First-principles data

When the (010) face of α-OsP4 (14.0 Å thick layer) is calculated with HSE06 hybrid DFT, the E_vac − E_VBM is 5.85 eV. When the neutral Va_Al defect in AlO6Si2 (space group C222, No. 21) (cell size N_atoms = 36) is calculated with DFT (PBEsol), the mean density of states in a window of roughly ±0.4 eV centred on EF is 0.735 states/eV per atom.